Simulation summary

Crystal  Space group  Functional  Largest intraband plasma frequency [eV]  Ratio of the largest to the intermediate principal plasma frequency
Dy5S7  C2/m  r2SCAN+rVV10  3.39  2.1